DFT results

At the ωB97M-V/SMD//B3LYP-D4 level, SiGeSn cluster model Si(SiH3)(SnH3)(OH)-H undergoing Si-H oxidation by H2O2 in water (extra explicit H2O: 3, etchant: 1 mol/L, mechanism: one-step oxidation) (remark: this method missed its lab check; the change with temperature is unreliable; B3LYP-D4 and ωB97M-V disagree, so the saddle may be misplaced; a lower path may exist; probably too high, as this functional overestimates saddles with a long O-O bond) shows a Gibbs free energy barrier at 80 °C (largest rise from the reactants or any preceding minimum) of 172.4 kJ mol⁻¹ and a log10 of the per-bond transition state theory rate in s⁻¹ at 80 °C in 1 M etchant of -12.6.
At the HSE06-D3//r2SCAN+rVV10 level, Sn(NMe2)4 adsorbed on α-cristobalite SiO2(101) with 4.9 Si-CH3 per nm² (coverage 0.61 per nm², reacted: split into SnC7H21N3 (with CH3 from the surface, unbound) and C2H6N (on Si), 1 Sn-N bond opened) (remark: not checked against measurements; other products may be lower) shows an energy of reactive adsorption from the gas phase, negative for exothermic adsorption of -1.46 eV.
According to GGA-PBEsol, ε-SnCu3 (Pmmn) (r2SCAN-optimized geometry with lattice parameters a < c < b) has a ballistic conductance per unit area across the (001) plane of 0.733 ×10¹⁵ S/m², a ballistic conductance per unit area across the (100) plane of 0.750 ×10¹⁵ S/m², a ballistic conductance per unit area across the (010) plane of 0.798 ×10¹⁵ S/m², a ballistic conductance per unit area across the (110) plane of 0.793 ×10¹⁵ S/m², a ballistic conductance per unit area across the (101) plane of 0.785 ×10¹⁵ S/m² and a ballistic conductance per unit area across the (011) plane of 0.755 ×10¹⁵ S/m².
At the GGA-PBEsol level, hcp-Ru symmetric tilt GB, GB plane (30-32), tilt axis [1-210] (remark: not checked against measurements) shows a work of separation of 5.35 J m⁻².
According to PBE0-D3(BJ)//ωB97X-D3(BJ), the gas-phase dissociative electron attachment e⁻ + ZnCl(NEt2) → ZnCl⁻ + NEt2 (remark: not checked against measurements) has a thermochemical threshold Eth(0 K) of 0.76 eV.
According to r2SCAN ΔSCF on r2SCAN+rVV10 geometries, a surface Hf atom (bonded to 6 O, and to P of the adsorbate; 3.3 Å below the adsorbate-free surface's top heavy atom) beside intact adsorbed PH3 on amorphous HfO2 surface with OH at an areal density of 6.7 nm⁻² (areal coverage of 0.84 per square nanometer) (remark: its lab check passed, but had no case like this; one small patch, and a learned potential made the glass; less sure for a transition metal in a compound) has a Hf 4f7/2 binding energy shift relative to the substrate peak of 0.23 eV, a Hf 4f7/2 BE shift from the substrate line (initial-state part only) of 0.18 eV and a final-state component of the Hf 4f7/2 CLS (referenced to the substrate line) of 0.05 eV.
At the LAK on r2SCAN geometries level, an In atom (neighbours O at 2.05, 2.08, 2.11, 2.20 and 2.25 Å; nearest metal Zn at 3.01 Å; 4.55 Å from the defect) at an O vacancy (charge +1; the missing O was bonded to 3 In and 1 Ga; nearest metals In at 1.8 Å, Ga at 2.0 Å, In at 2.5 Å, In at 2.6 Å and Zn at 3.2 Å) in underdense amorphous InGaZnO4 of density 5.53 g/cm³ (remark: a learned potential made the glass; this form is never the stable one in HSE06) shows a s-like net spin within the atom's PAW radius of 0.001 electrons, an α minus β p-electron population in the atom's PAW sphere of 0.000 electrons and a d component of the site-projected spin magnetisation (PAW sphere) of 0.000 electrons.
According to r²SCAN, a Zn atom (bonded to 4 O; 3.39 Å from the defect) at interstitial H (charge +1; as a hydroxyl; nearest metals Zn at 2.5 Å, Zn at 2.5 Å, Zn at 2.6 Å, Zn at 2.7 Å and Zn at 2.8 Å) in amorphous indium zinc oxide with an atomic In:Zn ratio of 1:5 (remark: such values missed their lab check; a learned potential made the glass; includes a lasting rearrangement of the glass) has a ⁶⁷Zn C_Q of -16.2 MHz and a ηQ of 0.82.
At the r2SCAN+rVV10 with HSE06 band edges level, Fe on Ge's site in alpha-GeTe (R3m) (remark: this method missed its lab check) shows a max. stable charge state q of 0.00 e and a lowest stable defect charge state of -1 e.
According to LC-ωPBE-D3(BJ)/SMD//B3LYP-D4 with no outer waters, the aqueous equilibrium [Cu(H2O)4]⁺ + CHN4⁻ ⇌ [Cu(CHN4)(H2O)2] + 2 H2O (ligand, in any protonation state: tetrazolate) (remark: the same calculation in ωB97M-V/SMD missed its lab check; the method's mean absolute error on like measurements is 8.8 log units; a structure keeps a stray imaginary mode) has a log10 of the stability constant at 25 °C of 10.5.
At the HSE06-D3(BJ)//r2SCAN+rVV10 with a ωB97M-V cluster correction level, the etch step (*Si)3SiF + HCl(g) → (*Si)2SiClF + *SiH (HCl breaking the Si-Si back bond) on slab of Si(111) whose top-layer atoms are each capped with one F (1.15 nm² supercell) (remark: r2SCAN+rVV10 missed its lab check on barriers) shows an activation energy from the adsorbed state of 2.11 eV, an energy of the transition state with respect to the infinitely separated reactants of 2.01 eV, a backward activation energy Ea,b of 2.17 eV and an overall Ea (max. rise from any state to a later state) of 2.11 eV.
According to HISS, vacant O site near the boundary between non-crystalline SiO2 and non-crystalline InGaZnO4 (model 2) (d = 4.4 Å from interface 2 into a-InGaZnO4, first shell 1 Ga / 1 In / 1 Zn, EF = EV (a-InGaZnO4), μ ref. O2 molecule) (remark: one site in one model; a nearby site is lower; a lower state of another sort isn't counted; not checked against measurements) has a formation energy, charge state +1 of 0.96 eV.
According to transition-state theory on CCSD(T)//PBE0-D3(BJ), the gas-phase reaction B(NEtMe)3 + H2S → B(NEtMe)2(SH) + HNEtMe (remark: not checked against measurements; the barrier from the reactants' complex may be much higher) has a log10(k_obs/s⁻¹) under pseudo-first-order conditions, 100 Pa co-reactant, 200 °C of -6.4, a log10(k_obs/s⁻¹) under pseudo-first-order conditions, 100 Pa co-reactant, 300 °C of -4.9 and a log10(k_obs/s⁻¹) under pseudo-first-order conditions, 100 Pa co-reactant, 400 °C of -3.8.
According to r²SCAN, a Zn atom (neighbours O at 1.93, 1.95, 1.97 and 2.07 Å; nearest metal Zn at 2.77 Å; 2.82 Å from the defect) at an O vacancy (charge +1; the missing O was bonded to 1 Ga and 2 Zn; nearest metals Zn at 1.7 Å, Zn at 1.8 Å, Ga at 2.5 Å, Zn at 2.7 Å and Zn at 2.8 Å) in amorphous Ga-Zn oxide (Ga:Zn = 1:5) (remark: not checked against measurements; a learned potential made the glass; the isotropic part lacks core polarization; this form is never the stable one in HSE06) has an isotropic ⁶⁷Zn hyperfine coupling constant of -14.6 MHz, a ⁶⁷Zn HFC tensor principal value of least magnitude of -12.5 MHz, a ⁶⁷Zn hyperfine tensor eigenvalue of second-largest magnitude of -14.5 MHz and a ⁶⁷Zn hyperfine principal value (largest in magnitude) of -16.9 MHz.
According to B2GP-PLYP-D3(BJ)//ωB97X-D3(BJ), the gas-phase dissociative electron attachment e⁻ + phenol → OPh⁻ + H (remark: not checked against measurements) has a thermochemical threshold Eth(0 K) of 1.37 eV.
According to scalar-relativistic r2SCAN, a free pair of neutral neon and cobalt atoms (lowest-energy spin-unrestricted solution found) has an expectation value of S² at a separation of 0.45 Å of 0.78, an expectation value of S² at a separation of 0.5 Å of 0.77, an expectation value of S² at a separation of 0.6 Å of 0.76, an expectation value of S² at a separation of 0.7 Å of 0.78, an expectation value of S² at a separation of 0.8 Å of 0.76 and an expectation value of S² at a separation of 0.9 Å of 0.76.
According to optB88-vdW//rev-vdW-DF2, Al(CH3)Cl* → AlCl* + CH3* on Al-terminated Al3Ti(110) (remark: this method puts whole depositions too far uphill) has a reaction energy at infinite separation of the adsorbed species of 0.49 eV.
According to DD-PBE0 on HSE06 geometries, C on O's site next to N on O's site in α-Al2O3 (R-3c) (charge 0, spin 1/2, about C1 symmetry, nucleus: O with 3 Al at 1.79 to 1.86 Å, 2.56 Å from the atom with the most spin) has an isotropic hyperfine parameter a for ¹⁷O of -15.2 MHz, an axial component of the ¹⁷O hyperfine tensor, (A∥ − A_iso)/2 of -6.78 MHz, a ¹⁷O CQ of 1.97 MHz and a net spin within the atom's Voronoi cell of 0.042 electrons.
According to r²SCAN, an O atom (bonded to 1 Ga and 3 Zn; 2.84 Å from the defect) at an O vacancy (charge 0; the missing O was bonded to 2 Ga and 1 Zn; nearest metals Zn at 1.5 Å, Ga at 1.6 Å, Ga at 2.3 Å, Ga at 2.5 Å and Ga at 3.4 Å) in amorphous In-Ga-Zn oxide (In:Ga:Zn = 2:1:1) (remark: not checked against measurements; a learned potential made the glass; with the core hole its sign may differ) has an initial-state O 1s binding energy relative to the average for oxygen in the defect-free film of 0.59 eV and an O 1s binding energy shift without final-state effects, relative to the same atom in the absence of the defect of 0.05 eV.
At the ωB97M-V/SMD//B3LYP-D4 with no outer waters level, aqueous [FeF2(OH)(H2O)]⁻ (distorted tetrahedral, quintet) shows a lowest Fe–F Wiberg bond index of 0.22, a largest WBI among the Fe–F bonds of 0.29, a Wiberg bond order of the Fe–hydroxide bond of 0.38 and a Wiberg bond index (WBI) of the Fe–water bond of 0.14.
According to r2SCAN+rVV10, the reaction Hf(NMe2)4 → Hf(NMe2)3* + NMe2* (Hf(NMe2)4 = tetrakis(dimethylamido)hafnium) on bare TiN(100) (1.16 nm² cell) (remark: this method missed its lab check on barriers; crowded by its periodic images) has an activation barrier from the adsorbed state of 1.27 eV and an energy of the transition state with respect to the separated reactants of -1.76 eV.
According to transition-state theory on optB88-vdW//r2SCAN+rVV10, H2O adsorbed on a full inhibitor layer of pyridine (bound by pyridine → C5H4N* + ½ H2; 4.7 per nm²) on clean Cu(111) (1.48 nm² surface unit cell) (remark: r2SCAN+rVV10 missed its lab check on layers' densities and losses) has an Arrhenius desorption activation energy of the intact molecule at 250 °C of 0.21 eV, a log10(k_des/s⁻¹) for molecular desorption at 150 °C of 12.4 and a log10(k_des/s⁻¹) for molecular desorption at 250 °C of 12.8.
At the LAK level, pašavaite (Pb2Pd3Te2) (r2SCAN-optimized geometry with lattice parameters a < c < b) shows a ballistic conductance per unit area across the (111) plane of 0.214 ×10¹⁵ S/m².
At the CCSD(T)//PBE0-D3(BJ) level, the gas-phase reaction Ru(C2H5)Cp(CO)2 → RuHCp(CO)2 + C2H4 (remark: not checked against measurements) shows a molar reaction enthalpy at 298 K of 61.7 kJ mol⁻¹.